{"formula": "the reaction cyclo[CCHCHCH(O)CHCH]* + O* → cyclo[CCCHCH(O)CHCH]* + OH* on Mo(110)", "xc": "r²SCAN+rVV10//rev-vdW-DF2", "remark": "the same calculation in rev-vdW-DF2 missed its lab check", "activation energy relative to the separately adsorbed reactants [eV]": 1.48}
{"formula": "reaction Ir(CH2CHCH2)(CO)3* + O* → Ir(CH2CHCH2)(CO)2* + CO2* on the Ir(111) surface", "xc": "optB88-vdW//rev-vdW-DF2", "remark": "the same calculation in rev-vdW-DF2 missed its lab check; a bond is so stretched that an adsorbate may be little more than its pieces; a ligand is bound by another atom than usual; a lower path, on which other bonds change too, may exist; only an estimate, as no saddle converged; further bonds break past the saddle", "activation energy relative to the separately adsorbed reactants [eV]": 1.09}
{"formula": "reaction of adsorbed Ta(NH2)Cl5 with adsorbed H to form adsorbed Ta(NH2)Cl4 and HCl on the N-terminated (10-11) surface of ε-TaN", "xc": "RPBE//rev-vdW-DF2", "remark": "only an estimate, as no saddle converged; a reactant or product has no intact minimum", "activation energy relative to the separately adsorbed reactants [eV]": 3.53}
{"formula": "reaction Ru(EtCp)* + O* → Ru(cyclo[C(CH2CH3)CCHCHCH])* + OH* on Ru(10-15)", "xc": "RPBE//rev-vdW-DF2", "remark": "the barrier may be far too high, as the path may not begin at the reactant's lowest pose", "activation energy relative to the separately adsorbed reactants [eV]": 1.59}
{"formula": "the reaction CH2CH* + O* → CH2C* + OH* on Co(0001)", "xc": "r²SCAN+rVV10//rev-vdW-DF2", "remark": "the same calculation in rev-vdW-DF2 missed its lab check", "activation energy relative to the separately adsorbed reactants [eV]": 0.97}
{"formula": "reaction CH3C(O)CHC(CH2)O* + O* → CH2C(O)CHC(CH2)O* + OH* on the Rh(211) surface", "xc": "rev-vdW-DF2", "remark": "this method missed its lab check; the barrier may be too low, as DFT didn't follow the whole path", "activation energy relative to the separately adsorbed reactants [eV]": 0.93}
{"formula": "NH3(a) + F(a) → NH2(a) + HF(a) on Al3Ti(110) (Al-terminated)", "xc": "optB88-vdW//rev-vdW-DF2", "remark": "the same calculation in rev-vdW-DF2 missed its lab check; a lower minimum lies just before the saddle", "activation energy relative to the separately adsorbed reactants [eV]": 1.47}
{"formula": "reaction SiCH3* + H* → CH4* + Si* on Si-terminated C54-TiSi2(111)", "xc": "r²SCAN+rVV10//rev-vdW-DF2", "remark": "the same calculation in rev-vdW-DF2 missed its lab check", "activation energy relative to the separately adsorbed reactants [eV]": 2.33}
{"formula": "the reaction Al(CH3)3Cl* + ScCl2* → Al(CH3)2Cl* + Sc(CH3)Cl2* on Al/Sc-terminated Al3Sc(111)", "xc": "rev-vdW-DF2", "remark": "this method missed its lab check; an adsorbate has partly split; the saddle is only one stage's, and another may be higher; DFT didn't follow the whole path", "activation energy relative to the separately adsorbed reactants [eV]": 0.18}
{"formula": "reaction W((CH3)3CN)* + O* → W(CH3C(CH2)(CH3)N)* + OH* on W(110)", "xc": "rev-vdW-DF2", "remark": "this method missed its lab check; a bond is so stretched that an adsorbate may be little more than its pieces; a ligand is bound by another atom than usual; the barrier may be far too high, as the path may not begin at the reactant's lowest pose", "activation energy relative to the separately adsorbed reactants [eV]": 2.10}
{"formula": "TaCl5* + AlI2* → TaCl4* + AlClI2* step on the (110) surface of Al3Ta with Al termination", "xc": "optB88-vdW//rev-vdW-DF2", "remark": "the same calculation in rev-vdW-DF2 missed its lab check", "activation energy relative to the separately adsorbed reactants [eV]": 0.09}
{"formula": "reaction HI* + O* → OH* + I* on Si-terminated hexagonal MoSi2(10-11)", "xc": "r²SCAN+rVV10//rev-vdW-DF2", "remark": "the same calculation in rev-vdW-DF2 missed its lab check", "activation energy relative to the separately adsorbed reactants [eV]": 0.12}
{"formula": "surface reaction Al(C2H5)3(ads) + RhCl3(ads) → Al(C2H5)3Cl(ads) + RhCl2(ads) on Al/Rh-terminated RhAl(110)", "xc": "RPBE//rev-vdW-DF2", "remark": "only an estimate, as no saddle converged", "activation energy relative to the separately adsorbed reactants [eV]": 0.71}
{"formula": "Ti(CH3)Br3* + H* → TiBr3* + CH4* on γ-TiAl(110) (Al termination)", "xc": "RPBE//rev-vdW-DF2", "remark": "a much lower path may exist", "activation energy relative to the separately adsorbed reactants [eV]": 1.29}